DFT results

At the r²SCAN level, the (001) surface of BaGa3Sn in I4mm shows a surface energy of 0.7 J/m2.
According to r²SCAN, HfAl4C4 in P-3m1 has a formation energy of -0.4 eV/atom.
According to r²SCAN, CeHf7O16 in #1 has a bulk modulus of 212 GPa.
According to HSE06, Li23TlNb8O32 in #8 has a calculated band gap with spin-orbit coupling of 3.52 eV, a density of 4.23 g/cm³ and an energy above competing phases of 51 meV/atom.
According to r²SCAN, Zr2C in #166 has a density of 6.21 g/cm³, a cohesive energy of 7.05 eV/atom and a states at Fermi level of 0.525 per eV per atom.
According to r²SCAN, ZrPd8 in #139 has a formation energy of -0.4 eV/atom.
At the B3LYP level, Lu7Bi8ZrO32 in I222 shows a formation energy of -2.1 eV/atom.
At the r2SCAN with the RPA's correction level, neutral V_N in ScTiN2 in #166 shows an energy of a vacancy of the most electronegative element with the RPA's correction of 3.74 eV.
According to r²SCAN, a (001)-oriented Cu10Hg3Zn2Sn5S20 surface in #5 has a surface energy of 0.5 J/m2.
At the the study of a defect (r2SCAN, against HSE06's band edges, with one trapped carrier's self-interaction removed) level, N_O in LuCuW2O8 in #13 shows a defect's formation energy in mid-gap, under the growth that favours it of 2.46 eV.
According to r²SCAN, Zr5Rh3 in #193 has a magnetic moment of 0.0 μB/atom.
At the r²SCAN level, a (101)-oriented Ta2Nb3C4 surface in #12 shows a work function of 3.8 eV.
According to r2SCAN+rVV10, CoNb4Te4 in #55 has a shear modulus of 18 GPa and a Young's modulus of 45 GPa.
According to LDA, a (111)-oriented Ni3B surface in #62 (no spin) has a surface energy of 2.9 J/m2.
At the r²SCAN level, Cs2In4O7 in #162 shows a calculated band gap of 2.1 eV.
According to r²SCAN, Sc31ZrAg32 in #229 has a density of 6.42 g/cm³, an energy above competing phases of 8 meV/atom, a cohesive energy of 3.73 eV/atom and a states at Fermi level of 0.68 per eV per atom.
At the rev-vdW-DF2 level, Al2GeS in #122 shows a formation energy of -0.5 eV/atom.
According to r²SCAN, Sc6Al2O in #164 (remark: the magnetic order is undecided) has a magnetic moment of 0.3 μB/atom.
According to an optimally tuned hybrid with spin-orbit coupling, BiCuOS in #129 has a calculated band gap of 1.1 eV. Experiment gives it a band gap of 1.07 eV (approximate).
According to r2SCAN+rVV10, the (111) surface of Ag5Cd3 in C2/m has a surface energy of 1.1 J/m2.
According to RPBE, the (131) surface of ZrNiSi2 in Cmcm has an adsorption energy of N by RPBE of -0.32 eV.
According to r2SCAN+rVV10, HgZn2Te3 in #36 has a density of 6.55 g/cm³, an energy above competing phases of 7 meV/atom and a cohesive energy of 2.32 eV/atom.
According to r²SCAN, Co at infinite dilution in MgSi in #11 has a heat of solution of Co of 0.18 eV, a heat of solution of Co at saturation of 1.39 eV and a change of volume by one atom of Co of -3.2 Å³.
At the r²SCAN level, Cu2SnSe2S in #9 shows a volume of 22 Å³/atom.